First-principles data

When monoclinic Al1 In1 Se3 in C2/m (uniaxially strained by +4.5% along [100], zero transverse strain) is calculated with PBEsol, the mean distance to the nearest neighbour is 2.572 Å, the shortest distance from In to its first shell of neighbours is 2.564 Å and the longest distance from In to its first shell of neighbours is 2.737 Å.